Calculated properties

At the PBEsol level, BaGa2O4 (space group Ama2) shows a bulk modulus of 80 GPa.
According to PET-OMat-S (machine-learned potential), Mg2AgZn3 (space group No. 166) has a bulk modulus of 68 GPa.
According to PET-MAD-S 1.6 (machine-learned potential), Na2AlI3 (space group No. 71) has a bulk modulus of 18 GPa.
According to PET-OMAD-S (machine-learned potential), ordered AlP0.2Sb0.8 (space group No. 160) has a bulk modulus of 55 GPa.
At the SevenNet-l3i5 (machine-learned potential) level, Ta4HfNb3C4 (space group P1) shows a bulk modulus of 224 GPa.
According to PET-OMat-S (machine-learned potential), TaRu2RhAl2 (space group No. 99) has a bulk modulus of 202 GPa.
At the PBEsol level, SrMgGaGe2 (space group No. 119) shows a bulk modulus of 52 GPa.
At the PET-MAD-S 1.6+D3(BJ) (machine-learned potential) level, ordered Mg0.75Hg0.25O (space group No. 44) shows a bulk modulus of 123 GPa.
At the PBEsol level, Sb2AlNAs2 (space group No. 156) shows a bulk modulus of 49 GPa.
According to PET-MAD-S 1.6 (machine-learned potential), ordered ZrSi1.75Ge0.25 (space group No. 8) has a bulk modulus of 114 GPa.
According to PBEsol, CaRh2GaSi (space group No. 107) has a bulk modulus of 117 GPa.
According to PBEsol, BeAg2SnTe4 (space group I-4) has a bulk modulus of 49 GPa.
According to PET-OMAD-S (machine-learned potential), ordered AlP0.25As0.75 (space group No. 6) has a bulk modulus of 71 GPa.
According to PBEsol, RbSbO2 (space group No. 15) has a bulk modulus of 26 GPa.
At the PBEsol level, Zn6In2N (space group No. 225) shows a bulk modulus of 86 GPa.
At the MACE-MPA-0 (machine-learned potential) level, TaIrPtNi (space group I-4m2) shows a bulk modulus of 280 GPa.
At the PBEsol level, NaAlSbH (space group No. 186) shows a bulk modulus of 29 GPa.
At the PBEsol level, ordered Mg0.25Zn0.75S0.5Te0.5 (space group No. 38) shows a bulk modulus of 55 GPa.
According to PBEsol, half-Heusler HfIrSb (space group F-43m) has a bulk modulus of 169 GPa.
At the PBEsol level, ordered HfPtGe0.5Sn0.5 (space group No. 160) shows a bulk modulus of 158 GPa.
At the PET-MAD-S 1.6 (machine-learned potential) level, Sr2Zn (space group I4/mcm) shows a bulk modulus of 14 GPa.
At the HSE06 level, ZnTa2O6 (space group C2) shows a bulk modulus of 113 GPa.
According to optPBE-vdW, SrSbPO6 (space group No. 149) has a bulk modulus of 114 GPa.
At the SevenNet-l3i5 (machine-learned potential) level, Ti6AlSb2 (space group P-62m) (remark: doubtful: it relaxed to a cell whose proportions differ from the given one's by over 8%) shows a bulk modulus of 116 GPa.